DFT results

LAK ΔSCF on r2SCAN geometries predicts that an O atom (neighbours Zn at 1.85 Å (which has 4 O), Ga at 1.91 Å (5 O), In at 2.21 Å (6 O); 2.18 Å from the defect) at an O vacancy holding one H (charge +1; as H on metal; the missing O was bonded to 1 In, 1 Ga and 2 Zn; nearest metals Ga at 1.9 Å, Zn at 2.1 Å, Zn at 2.5 Å, In at 2.6 Å and Ga at 3.5 Å) in amorphous InGaZnO4 (cooled at 3 K/ps) (remark: not checked against measurements; a learned potential made the glass; without the cell's charged background, about 0.2 eV higher per unit of positive charge) has a core-level O 1s binding-energy shift (relative to its element's mean in the defect-free film) of -0.66 eV.